formula  symmetry  case  theory  remark  result
wurtzite AlN  P63mc  Zr on Al's site next to a vacancy of N, charge -2, atom: Al with 3 N at 1.97 to 1.98 Å, 1.8 Å from the defect  DFT-r2SCAN  the vacancy's electrons may be shared out unevenly  ground-state Bader charge of Al 1.48 e; shift in the QTAIM atomic charge of Al from its value in the defect-free crystal -0.92 e
corundum (aluminium oxide)  -  H interstitial neighboring Hf substituting for Al (Hᵢ–Hf_Al), charge -2, atom: Al with 3 O at 1.79 to 1.84 Å, 2.1 Å from the defect  DFT-r2SCAN  the vacancy's electrons may be shared out unevenly  ground-state Bader charge of Al 2.06 e; shift in the QTAIM atomic charge of Al from its value in the defect-free crystal -0.45 e
bare Al(111) surface  -  surface Al atom (bonded to 5 Al, and to O and C of the adsorbate; 0.4 Å above the adsorbate-free surface's top heavy atom) beside reacted Mo(CO)6 (split into C6MoO5 (on Al) and O (on Al)), coverage = 0.91/nm2  r2SCAN on r2SCAN+rVV10 geometries  other products may be lower  Bader charge on Al in the ground state 1.55 e; net Bader charge of the core-ionized aluminum atom, core-hole charge included 0.73 e